Simulation summary

Compound	Symmetry	Theory	Result
C30H12F6N2O2S4	#2	r2SCAN+rVV10	effective mass of electrons 7.30 m0
PdZn8	#139	r2SCAN	bulk modulus 112 GPa
La3RhCu2In3	#189	r2SCAN	ρλ along the worst axis 18.2 ×10⁻¹⁶ Ω m²
La3ScIn12	#123	r2SCAN	ρλ along the worst axis 15.1 ×10⁻¹⁶ Ω m²
Zr2CTe	#160	r2SCAN	unscreened free-carrier plasma energy ħω_p 2.70 eV; smallest principal Drude plasma energy ħω_p 2.27 eV; lowest plasmon frequency 18.67 eV; solar absorptance of an opaque sample 53 %; light transmittance τv of a 10 nm layer 34 %; hyperbolic window width 0.00 eV
Sc5Ag2	#72	r2SCAN	cell volume per atom 22 Å3/atom
Ba12MgAu6	#204	r2SCAN	N(EF) with SOC 0.91 per eV per atom
Hf2Zn2In	#127	r2SCAN	mean imaginary dielectric constant ε₂ due to interband transitions at wavelengths of 800 to 2500 nm 36